DFT results

| Formula | Space group | Case | Method | Remark | Result |
|---|---|---|---|---|---|
| (100) Fr₂TaOCl₅ surface | #107 | 3.5 Å film | HSE06 | - | mean distance to the nearest neighbour 2.540 Å; distance between the film's outermost nuclei 3.400 Å; shortest distance between two atoms 1.727 Å |
| (110) AgSn₄Sb₅ surface | #139 | 12.0 Å film | r2SCAN | - | mean distance to the nearest neighbour 2.898 Å; distance between the film's outermost nuclei 10.09 Å; shortest distance between two atoms 2.730 Å |
| V₂MoAu | - | (100) thin film, about 9 Å thick (on the ordered crystal's own axes), with Pt for the outermost Au | PBEsol | - | mean distance to the nearest neighbour 2.549 Å; height between the outermost atoms 7.796 Å; distance from a replaced site to the nearest atom of the rest of the film 2.507 Å |
| (110) Ti₃Ru₂ surface | #123 | 6.5 Å film | r2SCAN | - | mean distance to the nearest neighbour 2.587 Å; distance between the film's outermost nuclei 4.352 Å; shortest distance between two atoms 2.525 Å |
| (101) MnFeAl surface | #129 | 10.7 Å film | PBEsol | - | mean distance to the nearest neighbour 2.375 Å; distance between the film's outermost nuclei 9.518 Å; shortest distance between two atoms 2.270 Å |
| (110) YbAu₂ surface | #139 | 10.3 Å film | r2SCAN | doubtful | mean distance to the nearest neighbour 2.973 Å; shortest distance between two atoms 2.947 Å |
| Pt2Pd7 | P-31m | (11-20) surface, 7.1 Å film | r2SCAN | - | mean distance to the nearest neighbour 2.687 Å; distance between the film's outermost nuclei 6.153 Å; shortest distance between two atoms 2.662 Å |
| (11-20) KGeVCl₆ surface | #149 | 13.0 Å film | HSE06 | - | mean distance to the nearest neighbour 2.426 Å; distance between the film's outermost nuclei 12.89 Å; shortest distance between two atoms 2.214 Å |
| Ni4S | - | (001) film, about 10 Å thick, with Cu for the outermost Ni | PBEsol | - | mean distance to the nearest neighbour 2.176 Å; height between the outermost atoms 8.823 Å; distance from a replaced site to the nearest atom of the rest of the film 2.202 Å |
| CsSnFBr2 | P21/m | (010) surface, 13.1 Å film | HSE06 | - | mean distance to the nearest neighbour 2.511 Å; distance between the film's outermost nuclei 11.78 Å; shortest distance between two atoms 2.026 Å |
| Be2ZnSe3 | Cc | (010) surface, 5.6 Å film | HSE06 | - | mean distance to the nearest neighbour 2.203 Å; distance between the film's outermost nuclei 3.892 Å; shortest distance between two atoms 2.137 Å |
| SiTe | #164 | 2D sheet, 4 layers | r2SCAN+rVV10 | - | mean distance to the nearest neighbour 2.672 Å; height between the outermost atoms 28.46 Å; mean spacing of the layers 7.990 Å |
| SrLa4Pt4 | I4/m | (100) surface, 9.5 Å film | r2SCAN | - | mean distance to the nearest neighbour 2.876 Å; distance between the film's outermost nuclei 8.288 Å; shortest distance between two atoms 2.818 Å |
| Sr3Ni3Ga4 | R3m | (11-20) surface, 5.1 Å film | r2SCAN | - | mean distance to the nearest neighbour 2.561 Å; distance between the film's outermost nuclei 4.203 Å; shortest distance between two atoms 2.295 Å |
| (10-10) CaHgSn surface | #186 | 12.5 Å film | r2SCAN | - | mean distance to the nearest neighbour 2.987 Å; distance between the film's outermost nuclei 11.51 Å; shortest distance between two atoms 2.866 Å |
| (100) Li₄CuNBr₂ surface | #71 | 3.6 Å film | r2SCAN | - | mean distance to the nearest neighbour 2.009 Å; distance between the film's outermost nuclei 4.487 Å; shortest distance between two atoms 1.740 Å |